Computed values

At the PBEsol ΔSCF on HSE06 geometries level, an In atom (bonded to 5 O at 2.04 to 2.32 Å; 3.2 Å from the defect's centre; 0.9 Å into the amorphous InGaZnO4 from the interface) at an O vacancy with added N (charge +4; spin moment 1 μB; 3.4 Å into the amorphous InGaZnO4 from the interface) in a stack of amorphous Al2O3 film on amorphous InGaZnO4 (remark: atoms' shifts narrowly missed their lab check; one small model of the interface; includes a wider rearrangement of the stack; an unsure alignment; atoms move off their sites; the defect has rebonded away from its first site) shows an initial-state (IS) core-level shift ΔEIS of In 3d, with the mean binding energy inside the defect-free amorphous InGaZnO4 taken as zero of 1.16 eV and an In 3d CLS, screening part (ref. mean line inside defect-free a-InGaZnO4) of -0.09 eV.